Simulation summary

monoclinic TiTa$_2$S$_6$ (No. 12)
functional: r²SCAN+rVV10
absorptive part ε$_2$ of the interband dielectric function averaged from 800 to 2500 nm: 4.1